Calculated properties

At the LAK on r2SCAN geometries level, an O atom (neighbours Zn at 1.99 Å (which has 3 O), Ga at 1.99 Å (5 O), Ga at 2.05 Å (5 O), In at 2.20 Å (6 O); 2.74 Å from the defect) at an O vacancy (charge 0; the missing O was bonded to 1 Ga and 2 Zn; nearest metals Ga at 1.5 Å, Zn at 1.7 Å, Zn at 1.9 Å, Ga at 2.7 Å and Ga at 2.7 Å) in amorphous InGaZnO4 (cooled at 270 K/ps) (remark: such values missed their lab check; a learned potential made the glass; includes a lasting rearrangement of the glass) shows a C_Q(¹⁷O) of -1.24 MHz and an EFG asymmetry parameter η of 0.16.